Simulation summary

RhBi, (101̄0) surface slab, about 7 Å thick | PBE | lattice constant a 4.174 Å | lattice constant b 5.719 Å | average nearest-neighbor distance 2.726 Å | thickness excluding van der Waals radii 5.776 Å